DFT results

DFT-r2SCAN predicts that rhombohedral K2Hf3OF12 [#166] (at 300 K) has a force from third-order IFCs as % of that from second-order IFCs at classical thermal displacements of 15, a percent of heat-carrying phonon scattering due to four-phonon processes of 8 and a coherence contribution to lattice thermal conductivity in percent of 28. r²SCAN+rVV10 predicts that rhombohedral TlDyS2 [#166] has an rms vibrational amplitude of thallium along a single axis at T = 0 K of 0.045 Å, an rms vibrational amplitude of dysprosium along a single axis at T = 0 K of 0.035 Å and an rms vibrational amplitude of sulfur along a single axis at T = 0 K of 0.052 Å. r²SCAN+SOC predicts that p-type carriers in rhombohedral Ta3Sb(PO4)6 [#146] (remark: The holes are so heavy that they may hop rather than move in bands, which the calculation assumes) has a Seebeck coefficient α for a doping density of 1e+18/cm³ at 600 K of 722 uV/K, a Seebeck coefficient α for a doping density of 1e+19/cm³ at 600 K of 523 uV/K, a Seebeck coefficient α for a doping density of 1e+20/cm³ at 600 K of 323 uV/K and a Seebeck coefficient α for a doping density of 1e+21/cm³ at 600 K of 104 uV/K. DFT-r2SCAN gives triclinic CuZnP2O7 [#2] (at 300 K) a force from third-order IFCs as % of that from second-order IFCs at classical thermal displacements of 13, a percent of heat-carrying phonon scattering due to four-phonon processes of 10 and a coherence contribution to lattice thermal conductivity in percent of 9. HSE06+SOC predicts that mobile electrons in triclinic Na3BiO(OH)4·2H2O [#2] has a Seebeck coefficient α for a doping density of 1e+18/cm³ at 900 K of -711 uV/K, a Seebeck coefficient α for a doping density of 1e+19/cm³ at 900 K of -512 uV/K, a Seebeck coefficient α for a doping density of 1e+20/cm³ at 900 K of -314 uV/K and a Seebeck coefficient α for a doping density of 1e+21/cm³ at 900 K of -111 uV/K. DFT-r2SCAN gives CuGaCl4 [P-42c] a second-order elastic constant C11 of 19.3 GPa, a second-order elastic constant C12 of 6.6 GPa, a second-order elastic constant C13 of 14.5 GPa, a second-order elastic constant C33 of 29.2 GPa, a second-order elastic constant C44 of 12.3 GPa and a second-order elastic constant C66 of 5.9 GPa. r²SCAN+rVV10 predicts that trigonal ordered MoTe1.5Se0.5 [#156] (at 300 K) has a median vg of heat-carrying phonons along the direction of lowest κ of 1.4 km/s and a median τ of heat-carrying phonons along the direction of lowest κ of 120 ps. r²SCAN+SOC predicts that holes in Ge2Sb2Se5 [P-3m1] (remark: The undoped crystal's own electrons and holes change the coefficient by 10 μV/K or more up to 10²⁰ per cm³ at 300 K, up to 10²⁰ at 600 K and up to 10²⁰ at 900 K, and the second set's often at heavier doping and lower temperature too. Those values, of which some even have their sign reversed, hang on the overlap, and on giving electrons and holes the same relaxation time. r2SCAN can close a real gap. HSE06 gives these bands no gap) has a Seebeck coefficient α for a doping density of 1e+18/cm³ at 300 K of -2 uV/K, a Seebeck coefficient α for a doping density of 1e+19/cm³ at 300 K of 4 uV/K, a Seebeck coefficient α for a doping density of 1e+20/cm³ at 300 K of 48 uV/K and a Seebeck coefficient α for a doping density of 1e+21/cm³ at 300 K of 12 uV/K. r²SCAN+SOC predicts that mobile electrons in monoclinic Cu2CdSiSe2S2 [#5] has a (S²σ/τ)_max at T = 900 K subject to abs(S) ≥ 100 μV/K of 8.3 ×10¹⁰ W/(m K² s). r²SCAN+SOC predicts that alpha-ZrNI [Pmmn] has a σ/τ (undoped, 900 K) of 0.00061 ×10¹⁸ per Ω m s. DFT-r2SCAN gives Sr2BiInO6 [P21/c] a F_vib(50 K) of 52 meV atom⁻¹, a F_vib(100 K) of 50 meV atom⁻¹, a F_vib(200 K) of 37 meV atom⁻¹, a F_vib(298 K) of 16 meV atom⁻¹, a F_vib(600 K) of -87 meV atom⁻¹ and a F_vib(1000 K) of -282 meV atom⁻¹. r²SCAN+rVV10 predicts that hexagonal AsF5 [#194] has an average on-site IFC (As) of 905 N/m and an average on-site IFC (F) of 214 N/m. DFT-r2SCAN gives C14 TiMn2 an average on-site IFC (Ti) of 128 N/m and an average on-site IFC (Mn) of 161 N/m. r²SCAN+SOC gives electrons in CdInSbS [R3m] (remark: The undoped crystal's own electrons and holes change the coefficient by 10 μV/K or more up to 10¹⁹ per cm³ at 300 K, up to 10¹⁹ at 600 K and up to 10²⁰ at 900 K, and the second set's often at heavier doping and lower temperature too. Those values, of which some even have their sign reversed, hang on the gap, and on giving electrons and holes the same relaxation time. r2SCAN usually makes a gap too narrow. HSE06 gives these bands a gap of 0.04 eV) a maximum power factor per unit relaxation time (PF/τ) at 300 K of 2.5 ×10¹⁰ W/(m K² s), a maximum power factor per unit relaxation time (PF/τ) at 600 K of 4.6 ×10¹⁰ W/(m K² s) and a maximum power factor per unit relaxation time (PF/τ) at 900 K of 7.6 ×10¹⁰ W/(m K² s). r²SCAN+rVV10 gives orthorhombic ordered InSe0.25S0.75 [#31] (remark: without LO-TO splitting) an ω_max(Γ) of 336 cm⁻¹. Experiment gives BaSO4 (barite, Pnma) a size of the birefringence of 0.012 (at 589 nm, approximate value). Experiment gives BaSO4 (baryte, Pnma) a refractive index of 1.648 (at 589.3 nm, birefringent). DFT-r2SCAN gives orthorhombic BaSO4 [#63] a high-frequency dielectric constant ε∞ of 2.46, an ε_ionic of 4.26, a refractive index of 1.57, a double refraction of 0.054, a sub-bandgap reflectance of 0.049 and an electronic polarizability volume of 7.98 Å³ per formula unit. HSE06+SOC gives mobile electrons in monoclinic CuCdAlTe3 [#8] a Seebeck coefficient α for a doping density of 1e+18/cm³ at 600 K of -395 uV/K, a Seebeck coefficient α for a doping density of 1e+19/cm³ at 600 K of -231 uV/K and a Seebeck coefficient α for a doping density of 1e+20/cm³ at 600 K of -150 uV/K. As measured, YPt2B2C (I4/mmm) has a superconducting temperature of 10 K (LuNi2B2C type). PBEsol+SOC predicts that tetragonal YPt2B2C [#139] has a λe-ph of 1.28, a share of the total EPC constant due to the three lowest-frequency phonon branches of 43 %, a superconducting critical temperature Tc of 18 K, an anisotropic superconducting transition temperature of 19 K, a superconducting transition temperature from the McMillan formula of 18 K and an Allen–Dynes Tc of 20 K. DFT-r2SCAN gives Bi3W2SbO12 [P1] (remark: signs depend on the cell's orientation) a lattice contribution to the linear electro-optic coefficient r22 of -12.8 pm/V, a lattice contribution to the linear electro-optic coefficient r12 of -11.0 pm/V, a lattice contribution to the linear electro-optic coefficient r43 of -9.24 pm/V, a lattice contribution to the linear electro-optic coefficient r32 of -8.96 pm/V, a lattice contribution to the linear electro-optic coefficient r61 of -8.68 pm/V and a lattice contribution to the linear electro-optic coefficient r33 of 5.31 pm/V. r²SCAN+SOC predicts that mobile electrons in cubic CuSbF6 [#225] (remark: The undoped crystal's own electrons and holes change the coefficient by 10 μV/K or more up to 10²⁰ per cm³ at 300 K, up to 10²⁰ at 600 K and up to 10²⁰ at 900 K, and the second set's often at heavier doping and lower temperature too. Those values hang on the overlap, and on giving electrons and holes the same relaxation time. r2SCAN can close a real gap. HSE06 gives these bands a gap of 0.42 eV) has a Seebeck coefficient α for a doping density of 1e+18/cm³ at 900 K of -41 uV/K, a Seebeck coefficient α for a doping density of 1e+19/cm³ at 900 K of -41 uV/K, a Seebeck coefficient α for a doping density of 1e+20/cm³ at 900 K of -44 uV/K and a Seebeck coefficient α for a doping density of 1e+21/cm³ at 900 K of -48 uV/K. HSE06+SOC predicts that electrons in Ca7H12Cl2 [P-6] has a maximum power factor per unit relaxation time (PF/τ) at 300 K of 8.4 ×10¹⁰ W/(m K² s), a maximum power factor per unit relaxation time (PF/τ) at 600 K of 24 ×10¹⁰ W/(m K² s) and a maximum power factor per unit relaxation time (PF/τ) at 900 K of 34 ×10¹⁰ W/(m K² s). r²SCAN+rVV10 predicts that orthorhombic BaIn2Se2S2 [#66] has an average on-site IFC (Ba) of 65 N/m, an average on-site IFC (In) of 154 N/m, an average on-site IFC (Se) of 106 N/m and an average on-site IFC (S) of 108 N/m. r²SCAN+rVV10 gives tetragonal AgAl5Se8 [#111] a F_vib(50 K) of 37 meV atom⁻¹, a F_vib(100 K) of 32 meV atom⁻¹, a F_vib(200 K) of 13 meV atom⁻¹, a F_vib(298 K) of -16 meV atom⁻¹, a F_vib(600 K) of -146 meV atom⁻¹ and a F_vib(1000 K) of -378 meV atom⁻¹. DFT-r2SCAN gives Rb2Gd4Cu4S9 [C2/m] (at 300 K) a force from third-order IFCs as % of that from second-order IFCs at classical thermal displacements of 21, a percent of heat-carrying phonon scattering due to four-phonon processes of 22 and a coherence contribution to lattice thermal conductivity in percent of 22. r²SCAN+U predicts that monoclinic Rb5LiNiSi2O8 [#15] (at 300 K) has a median group velocity of heat-carrying phonons along the direction of highest thermal conductivity of 1.7 km/s and a κ-weighted median phonon lifetime for transport along the most conductive direction of 0.76 ps. r²SCAN+rVV10 gives Sb2Se3 [C2/m] an average on-site IFC (Sb) of 93 N/m and an average on-site IFC (Se) of 77 N/m. DFT-r2SCAN gives hexagonal NdNiAl [#189] a Δa/a0 in percent at a ΔV/V0 of 1% of 0.41 and a per cent change in c-axis length for a unit-cell volume change of 1 per cent of 0.17. PBEsol+U predicts that quadruple perovskite CaCu3Mn4O12 [Im-3] has a high-frequency dielectric constant ε∞ of 12.1, an ε_ionic of 18.0, a refractive index of 3.49, a double refraction of 0.000, a sub-bandgap reflectance of 0.307 and an electronic polarizability volume of 35.2 Å³ per formula unit. DFT-r2SCAN predicts that trigonal Ba3Ir2H12 [#164] has a ⟨ħω_LO⟩ of 24 meV. DFT-r2SCAN gives monoclinic Sr3La(CN2)2F5 [#8] (remark: without LO-TO splitting) an ω_max(Γ) of 2054 cm⁻¹. As measured, AlSb (F-43m) has an electronic permittivity of 10.2 (cubic) and a refractive index of 3.4 (zincblende, at 785 nm). DFT-HSE06 gives cubic AlSb a high-frequency dielectric constant ε∞ of 9.95, a refractive index of 3.15, a double refraction of 0.000, a sub-bandgap reflectance of 0.269 and an electronic polarizability volume of 10.4 Å³ per formula unit. DFT-r2SCAN gives monoclinic BaPO3F [#14] (remark: without LO-TO splitting) an ω_max(Γ) of 1202 cm⁻¹.